Simulation summary

gas-phase dissociation MoCl5(py)⁻ → MoCl4(py) + Cl⁻, py: pyridine by ωB97M-V//ωB97X-D3(BJ) (remark: not checked against measurements; far from the other functionals) → dissociation energy at 0 K 2.11 eV
sodium- and indium-codoped wurtzite ZnO, with 25% and 25% of cation sites occupied, respectively, zero stress, single Zn24Na12In12O48 SQS, monodomain state by r2SCAN meta-GGA (remark: the same calculation in r2SCAN+rVV10 missed its lab check; functionals disagree widely) → piezoelectric constant d33,f of a clamped film (along c) 40.49 pm/V
hydroxylated monoclinic ZrO2(-111), with 4.5 bridging OH per nm², I atom (bonded to Si, and to Zr of the surface; accepting 2 H bonds from O) of intact adsorbed SiH2I2, coverage 0.75 per nm² by r2SCAN ΔSCF on r2SCAN+rVV10 geometries (remark: its lab check passed, but had no case like this; at best metastable, as a reacted form is lower; a bond of the surface opens) → core-level I 3d5/2 binding energy (from the vacuum level of the adsorbate-free surface, calibrated to one measured line) 623.59 eV
reaction 3 MoH2Cp2(g) + 2 Si2Cl6(g) + 12 H2(g) → Mo3Si(s) + 3 SiCl4(g) + 15 C2H4(g) by CCSD(T) with measured sublimation enthalpies and rev-vdW-DF2's formation energy of the solid → reaction enthalpy at 298 K -2.35 eV
adsorbed cyclo-CH2CH2CH2CH2CH2CH2CH2CH2 on the (100) surface of rhodium by detailed balance with unit sticking on optB88-vdW//rev-vdW-DF2 (remark: the same calculation in rev-vdW-DF2 missed its lab check on binding energies) → log10 of the desorption rate constant in s⁻¹ (200 °C) 5.8, log10 of the desorption rate constant in s⁻¹ (300 °C) 7.6, log10 of the desorption rate constant in s⁻¹ (400 °C) 8.9
amorphous gallium zinc oxide with an atomic Ga:Zn ratio of 2:1, O atom (bonded to 1 Ga and 2 Zn; 3.09 Å from the defect) at an O vacancy (charge 0; the missing O was bonded to 2 Ga and 2 Zn; nearest metals Zn at 1.6 Å, Zn at 1.6 Å, Ga at 1.9 Å, Ga at 2.5 Å and Ga at 3.5 Å) by HSE06 on r2SCAN geometries (remark: such values missed their lab check; a learned potential made the glass) → quadrupole coupling C_Q of ¹⁷O 5.52 MHz
zinc blende ZnS, V_S center, spin-polarized, total moment 0 μB at charge state +2 and 1 μB at charge state +1 by r2SCAN meta-GGA (remark: one charge is never the lowest (negative U); such values missed their lab check) → relaxation energy (charge +2, from the geometry of charge +1) 1.02 eV, Huang Rhys factor (charge +2, from the geometry of charge +1) 80, effective phonon energy (charge +2, along the +2/+1 configuration coordinate) 12 meV, relaxation energy (charge +1, from the geometry of charge +2) 0.86 eV, Huang Rhys factor (charge +1, from the geometry of charge +2) 66, effective phonon energy (charge +1, along the +2/+1 configuration coordinate) 12 meV
amorphous oxide with a metal composition of In:Ga:Zn = 3:1:1, O atom (bonded to 2 In, 1 Ga and 1 Zn; 2.63 Å from the defect) at an O vacancy (charge 0; the missing O was bonded to 2 In, 1 Ga and 1 Zn; nearest metals Ga at 1.4 Å, In at 2.0 Å, In at 2.2 Å, Zn at 2.6 Å and Ga at 3.2 Å) by r2SCAN meta-GGA (remark: such values missed their lab check; a learned potential made the glass; it may ionize in a larger cell) → quadrupole coupling C_Q of ¹⁷O -2.34 MHz, field-gradient asymmetry η 0.83